DFT results

Calculations on the (110) surface of B2 ScAg (Pm-3m) with RPBE yield an adsorption energy of atomic sulfur at the GGA-RPBE level of -2.706 eV.
With RPBE, we obtain for the (10-10) BaPd2Au3 surface (P6/mmm) (slab: large) an adsorption energy of atomic sulfur at the GGA-RPBE level of -1.15 eV.
Calculations on the (131) surface of CaMg3Cu (Cmmm) (slab: large) with RPBE yield an adsorption energy of atomic sulfur at the GGA-RPBE level of -2.43 eV.
With RPBE, we obtain for CaPd6In6 (Immm) (remark: −1.56 eV on another face) an adsorption energy of atomic sulfur at the GGA-RPBE level of -1.353 eV.
Calculations on the (010) LaRhIn2 surface (Cmcm) with RPBE yield an adsorption energy of atomic sulfur at the GGA-RPBE level of -2.15 eV.
With RPBE, we obtain for the (100) Pd7Se4 surface (P21212) (slab: large) an adsorption energy of atomic sulfur at the GGA-RPBE level of -0.80 eV.
With RPBE, we obtain for the (110) ZrFe4Al surface (F-43m) (slab: large) an adsorption energy of atomic sulfur at the GGA-RPBE level of -2.38 eV.
With RPBE, we obtain for the (10-10) ThCu3 surface (P63/mmc) (slab: large) an adsorption energy of atomic sulfur at the GGA-RPBE level of -2.404 eV.
With RPBE, we obtain for the (110) MgCu8 surface (I4/mmm) (slab: large) (remark: relaxed again to a volume 9% larger than its try's) an adsorption energy of atomic sulfur at the GGA-RPBE level of -1.64 eV.
With RPBE, we obtain for the (111) surface of ThIr (Cmcm) (slab: large) an adsorption energy of atomic sulfur at the GGA-RPBE level of -1.82 eV.
With RPBE, we obtain for SmTl2 (Cmmm) an adsorption energy of atomic sulfur at the GGA-RPBE level of -2.19 eV.
Calculations on Hf2ZnN (P63/mmc) (slab: large) with RPBE (remark: −3.38 eV on another face) yield an adsorption energy of atomic sulfur at the GGA-RPBE level of -2.80 eV.